1. MoF4* dissociation to MoF3* + F* at the (111) surface of molybdenum: harmonic transition-state theory on optB88-vdW//rev-vdW-DF2 (remark: the same calculation in rev-vdW-DF2 missed its lab check on barriers; no saddle, as the path falls straight to the products; a reactant or product has no intact minimum) log10(k_rev/s⁻¹) at 300 °C, per site at unit coverages 4.4
2. bond cleavage in TaI5* yielding TaI4* + I* on ε-TaN(10-11) terminated by N atoms: harmonic transition-state theory on RPBE//rev-vdW-DF2 (remark: it probably has a faster way to split; no saddle, as the path falls straight to the products; a reactant or product has no intact minimum; further bonds break past the saddle) log10(k_rev/s⁻¹) at 300 °C, per site at unit coverages -2.8
3. SiHF* → SiH* + F* on Si-terminated C54-TiSi2(111) (17.6 preadsorbed Si/nm²), surface cell area 1.36 nm²: harmonic transition-state theory on RPBE//rev-vdW-DF2 (remark: the surface itself rearranges; the layer rearranges into a lower form than its reference; an adsorbed state may be short-lived; the layer has a lower arrangement that the search missed; the search may have missed a lower arrangement of the layer) log10(k_rev/s⁻¹) at 300 °C, per site at unit coverages 3.5
4. hydrogenation of hfac* by NH3* to hfacH* and NH2* on Ir(111), Hhfac: hexafluoroacetylacetone (enol), hfac: hexafluoroacetylacetonate: harmonic transition-state theory on optB88-vdW//rev-vdW-DF2 (remark: the same calculation in rev-vdW-DF2 missed its lab check on barriers) log10(k_rev/s⁻¹) at 300 °C, per site at unit coverages 10.0
5. the reaction Al(CH3CH(CH2)CH3)3* → Al(CH3CH(CH2)CH3)2* + CH3CH(CH2)CH3* on Al/Ir-terminated IrAl(110): harmonic transition-state theory on RPBE//rev-vdW-DF2 (remark: no saddle, as the path falls straight to the products) log10(k_rev/s⁻¹) at 300 °C, per site at unit coverages 3.4, log10 of the reaction probability per incident gas molecule at 300 °C -9.7
6. the reaction HCOOH* + F* → HCOO* + HF* on Rh(111): harmonic transition-state theory on r2SCAN+rVV10//rev-vdW-DF2 (remark: the same calculation in rev-vdW-DF2 missed its lab check on barriers; a lower minimum than the products' lies just after the saddle; the slab's lower magnetic state isn't used) log10(k_rev/s⁻¹) at 300 °C, per site at unit coverages 8.9
7. the reaction NbI* + H* → Nb* + HI* on Si-terminated NbSi2(10-12): harmonic transition-state theory on r2SCAN+rVV10//rev-vdW-DF2 (remark: the same calculation in rev-vdW-DF2 missed its lab check on barriers; the surface itself rearranges) log10(k_rev/s⁻¹) at 300 °C, per site at unit coverages 9.9
8. dissociation of adsorbed Al(C2H5)3F into adsorbed Al(C2H5)3 and F on the Al/Rh-terminated RhAl(110) surface: harmonic transition-state theory on RPBE//rev-vdW-DF2 log10(k_rev/s⁻¹) at 300 °C, per site at unit coverages 8.2